DFT results

Ca3Cu4MgN4 [P-4m2] / r2SCAN meta-GGA / volume 14 Å³/atom
Al₂Cr₃O₁₂ [P2₁/c] / r2SCAN meta-GGA / shear modulus 43 GPa / Young's modulus 93 GPa
rutile GeO2 [P42/mnm], face: (0 0 1) / a learned potential, on slabs that it relaxed and DFT didn't / mean surface energy of the equilibrium shape, from slabs that a learned potential relaxed and DFT didn't 1.63 J/m² / share of the equilibrium shape on its main form of face, from slabs that a learned potential relaxed and DFT didn't 25 % / flatness of the equilibrium shape, from slabs that a learned potential relaxed and DFT didn't 1 / elongation of the equilibrium shape, from slabs that a learned potential relaxed and DFT didn't 1.51 / sphericity of the equilibrium shape, from slabs that a learned potential relaxed and DFT didn't 0.94 / share of the equilibrium shape on {001}, from slabs that a learned potential relaxed and DFT didn't 0.00 %
YCo₃B₂ (202̄1) surface [P6/mmm] / r2SCAN meta-GGA / work function 3.7 eV
RuP₄O₁₁ [P1̄] / r2SCAN+rVV10 / bulk modulus 37 GPa
MoCd₈As₁₅ (1̄11) surface [P1] / r2SCAN+rVV10 (remark: may be polar) / surface energy 0.6 J/m2
RhZnSb (331) surface [F4̄3m] / r2SCAN+rVV10 / surface energy 1.2 J/m2
ScFe₂Sn (001) surface [I4/mmm] / r2SCAN meta-GGA / surface energy 1.1 J/m2
Pb₅Zr₂Ti₃O₁₅ [Pmm2], point defect Tl_Pb / r2SCAN, against HSE06's band edges / defect's donor level, below the conduction-band bottom 2.76 eV / defect's deepest level, from the nearer band edge 0.59 eV / defect's acceptor level, above the valence-band top 0.59 eV / defect's classical barrier to capture 0.94 eV
Ba₈SnO₆ (100) surface [Amm2] / r2SCAN meta-GGA / surface energy 0.4 J/m2
Ta₇C₈ [Fm3̄m] / r2SCAN meta-GGA / formation energy -0.4 eV/atom
Ca₄Au₂Se₃ [P3̄m1] / r2SCAN meta-GGA / calculated band gap 1.0 eV